Calculations on a neutral Se-on-Sn antisite defect (next to 5 S and 1 Se) in W2Sn2S7Se (space group Cm, no. 8) (36-atom cell) with r2SCAN meta-GGA yield an average outward relaxation of the first-neighbor shell around the defect of -0.039 Å and a max. displacement of host atoms of 0.192 Å.
With r2SCAN meta-GGA, we obtain for a neutral vanadium-site vacancy (site 5 of 9) in V9S8 (space group P1, no. 1) (34-atom cell) an average outward relaxation of the first-neighbor shell around the defect of -0.030 Å and a max. displacement of host atoms of 0.116 Å.
Calculations on a neutral Sn-on-Ga antisite (next to 2 Ga and 1 Sn) in Ba2Ga3Sn (space group Pmm2) (24-atom cell) with r2SCAN meta-GGA yield an average outward relaxation of the first-neighbor shell around the defect of 0.154 Å and a max. displacement of host atoms of 0.158 Å.
With r2SCAN meta-GGA, we obtain for a neutral Ge-on-Ag antisite defect in Y2AgGe2 (space group P4/mbm, no. 127) (30-atom cell) an average outward relaxation of the first-neighbor shell around the defect of 0.057 Å and a max. displacement of host atoms of 0.177 Å.
Calculations on a neutral Sc vacancy in Sc4RuIr3 (space group I4/mmm) (32-atom cell) with r2SCAN meta-GGA yield an average outward relaxation of the first-neighbor shell around the defect of -0.032 Å and a max. displacement of host atoms of 0.121 Å.
With HSE06 hybrid DFT, we obtain for a neutral Si-site vacancy (site 1 of 2) in BaSr2Mn2Si4O14 (space group C2, no. 5) (46-atom cell) (remark: doubtful) an average outward relaxation of the first-neighbor shell around the defect of 0.360 Å and a max. displacement of host atoms of 0.707 Å.
Calculations on a neutral Pt-site vacancy in Pt3Pd3Ge2Si (space group P3, no. 143) (27-atom cell) with DFT (PBEsol) yield an average outward relaxation of the first-neighbor shell around the defect of -0.100 Å and a max. displacement of host atoms of 0.239 Å.
With r2SCAN meta-GGA, we obtain for a neutral Si-on-Te antisite in Mg2SiTe4 (space group I-42m) (56-atom cell) an average outward relaxation of the first-neighbor shell around the defect of -0.103 Å and a max. displacement of host atoms of 0.971 Å.
Calculations on a neutral Mg-on-Ag antisite defect in BaMgAgGa (space group R3m, no. 160) (32-atom cell) with r2SCAN meta-GGA yield an average outward relaxation of the first-neighbor shell around the defect of 0.032 Å and a max. displacement of host atoms of 0.205 Å.
Calculations on a neutral Ti-site vacancy (site 2 of 2) in HfTi2SiO8 (space group P2, no. 3) (24-atom cell) with r2SCAN meta-GGA yield an average outward relaxation of the first-neighbor shell around the defect of 0.146 Å and a max. displacement of host atoms of 0.467 Å.
With r2SCAN meta-GGA, we obtain for a neutral Pd-site vacancy (site 1 of 5) in CrPd14Ga (space group P4/mmm, no. 123) (32-atom cell) an average outward relaxation of the first-neighbor shell around the defect of -0.038 Å and a max. displacement of host atoms of 0.038 Å.
With r2SCAN meta-GGA, we obtain for a neutral Ag-site vacancy in Ti3AgCu4 (space group Pmm2, no. 25) (32-atom cell) an average outward relaxation of the first-neighbor shell around the defect of -0.051 Å and a max. displacement of host atoms of 0.170 Å.
Calculations on a neutral Al-site vacancy (site 2 of 2) in ScAl2Si (space group I-4m2, no. 119) (36-atom cell) with r2SCAN meta-GGA yield an average outward relaxation of the first-neighbor shell around the defect of -0.105 Å and a max. displacement of host atoms of 0.470 Å.
With r2SCAN meta-GGA, we obtain for a neutral La vacancy in LaScGa2 (space group P4/mmm) (32-atom cell) an average outward relaxation of the first-neighbor shell around the defect of -0.100 Å and a max. displacement of host atoms of 0.366 Å.
With r2SCAN meta-GGA, we obtain for a neutral Tl vacancy (site 1 of 2) in RbTlBr3 (space group R-3) (40-atom cell) an average outward relaxation of the first-neighbor shell around the defect of 0.221 Å and a max. displacement of host atoms of 0.828 Å.
With r2SCAN meta-GGA, we obtain for a neutral Ni-on-Y antisite defect in Y2Ni3ZnGa4 (space group P-4m2, no. 115) (30-atom cell) an average outward relaxation of the first-neighbor shell around the defect of -0.022 Å and a max. displacement of host atoms of 0.178 Å.
With r2SCAN meta-GGA, we obtain for a neutral Ge-site vacancy (next to 1 Ge and 3 Si) in ordered Sn0.0625Ge0.125Si0.8125 (space group Cm, no. 8) (32-atom cell) (remark: doubtful: the cell, or its vacuum, may be too small for this result) an average outward relaxation of the first-neighbor shell around the defect of 0.202 Å and a max. displacement of host atoms of 0.862 Å.
Calculations on a neutral vanadium-on-Nb antisite defect in Nb2VW (space group P4/mmm, no. 123) (32-atom cell) with r2SCAN meta-GGA (remark: not the ground state; doubtful) yield an average outward relaxation of the first-neighbor shell around the defect of -0.044 Å and a max. displacement of host atoms of 0.048 Å.
Calculations on a neutral Bi-on-Se antisite defect in ScBiSe (space group P4/nmm, no. 129) (24-atom cell) with r2SCAN meta-GGA yield an average outward relaxation of the first-neighbor shell around the defect of 0.053 Å and a max. displacement of host atoms of 0.076 Å.
Calculations on a neutral Cs-site vacancy (next to 6 H) in Cs5H4Br (space group C2/m, no. 12) (30-atom cell) with r2SCAN meta-GGA yield an average outward relaxation of the first-neighbor shell around the defect of 0.365 Å and a max. displacement of host atoms of 0.411 Å.
With r2SCAN meta-GGA, we obtain for a neutral Sb-site vacancy (5-fold site) in BaAgCuSb2 (space group P4/nmm, no. 129) (30-atom cell) an average outward relaxation of the first-neighbor shell around the defect of -0.120 Å and a max. displacement of host atoms of 0.354 Å.
With r2SCAN meta-GGA, we obtain for a neutral Ti-site vacancy (site 4 of 5) in Ti12NiAl3 (space group P4/mmm, no. 123) (32-atom cell) an average outward relaxation of the first-neighbor shell around the defect of -0.081 Å and a max. displacement of host atoms of 0.496 Å.
Calculations on a neutral Pt-on-Ni antisite (next to 4 Co, 4 Ni and 4 Pt) in FeCo2PtNi4 (space group P4mm) (32-atom cell) with DFT (PBEsol) yield an average outward relaxation of the first-neighbor shell around the defect of 0.042 Å and a max. displacement of host atoms of 0.068 Å.
With r2SCAN meta-GGA, we obtain for a neutral Pd vacancy in Sr3Pd6Bi2Sb (space group P-3m1) (36-atom cell) an average outward relaxation of the first-neighbor shell around the defect of -0.006 Å and a max. displacement of host atoms of 0.168 Å.
Calculations on a neutral K-site vacancy in KIBr2 (space group R-3m, no. 166) (28-atom cell) with r2SCAN meta-GGA yield an average outward relaxation of the first-neighbor shell around the defect of -0.159 Å and a max. displacement of host atoms of 0.177 Å.
With DFT (PBEsol), we obtain for a neutral Se vacancy in CuMnSeTe (space group Cm) (32-atom cell) an average outward relaxation of the first-neighbor shell around the defect of -0.654 Å and a max. displacement of host atoms of 0.812 Å.
Calculations on a neutral Ga-site vacancy (4-fold site) in Ba6Ga5O (space group R-3c, no. 167) (24-atom cell) with r2SCAN meta-GGA yield an average outward relaxation of the first-neighbor shell around the defect of 0.003 Å and a max. displacement of host atoms of 0.124 Å.
Calculations on a neutral Ir-site vacancy in CrIr3 (space group P6_3/mmc, no. 194) (24-atom cell) with r2SCAN meta-GGA yield an average outward relaxation of the first-neighbor shell around the defect of -0.024 Å and a max. displacement of host atoms of 0.037 Å.
Calculations on a neutral S vacancy (site 1 of 5) in Sn2Pt2S5Se3 (space group P3m1) (36-atom cell) with HSE06+D3 yield an average outward relaxation of the first-neighbor shell around the defect of 0.048 Å and a max. displacement of host atoms of 0.708 Å.
With r2SCAN meta-GGA, we obtain for a neutral Ag-site vacancy in KAgO2 (space group Pmmm, no. 47) (32-atom cell) an average outward relaxation of the first-neighbor shell around the defect of 0.088 Å and a max. displacement of host atoms of 0.139 Å.
With r2SCAN meta-GGA, we obtain for a neutral Pb vacancy (site 4 of 4) in Pb7Se5Te2 (space group C2/m) (42-atom cell) an average outward relaxation of the first-neighbor shell around the defect of -0.030 Å and a max. displacement of host atoms of 0.162 Å.
With r²SCAN+D3(BJ), we obtain for a neutral Te vacancy (site 1 of 2) in Hf3SSe3Te2 (space group P3m1) (36-atom cell) an average outward relaxation of the first-neighbor shell around the defect of -0.029 Å and a max. displacement of host atoms of 0.055 Å.